Calculated properties

(100) WMo surface [Cmmm, #65], 6.3 Å thick by PBEsol -> mean nearest-neighbor separation 2.592 Å, film thickness (nucleus to nucleus) 4.412 Å, closest atom–atom distance 2.586 Å
(100) BaSrTiO4 surface [I4mm, #107], 9.8 Å thick by PBEsol -> mean nearest-neighbor separation 2.125 Å, film thickness (nucleus to nucleus) 7.939 Å, closest atom–atom distance 1.854 Å
(001) Ir2Pd3 surface [Immm, #71], 13.6 Å thick by PBEsol -> mean nearest-neighbor separation 2.661 Å, film thickness (nucleus to nucleus) 12.02 Å, closest atom–atom distance 2.655 Å
(010) AgCuAl surface [Imm2, #44], 7.9 Å thick by PBEsol -> mean nearest-neighbor separation 2.553 Å, film thickness (nucleus to nucleus) 6.425 Å, closest atom–atom distance 2.475 Å
(110) Sc3Y2N5 surface [I4/mmm, #139], 9.4 Å thick by PBE -> mean nearest-neighbor separation 2.237 Å, film thickness (nucleus to nucleus) 7.247 Å, closest atom–atom distance 2.158 Å
(110) GaAlN2 surface [P4/mmm, #123], 8.3 Å thick by PBEsol -> mean nearest-neighbor separation 2.042 Å, film thickness (nucleus to nucleus) 6.353 Å, closest atom–atom distance 1.987 Å
(001) rock-salt hafnium nitride surface [Fm-3m, #225], 4.5 Å thick by PBEsol -> mean nearest-neighbor separation 2.212 Å, film thickness (nucleus to nucleus) 2.321 Å, closest atom–atom distance 2.212 Å
Ni2TlS2 [I4/mmm], (100) surface, 7.4 Å film by PBEsol -> mean nearest-neighbor separation 2.359 Å, film thickness (nucleus to nucleus) 5.982 Å, closest atom–atom distance 2.084 Å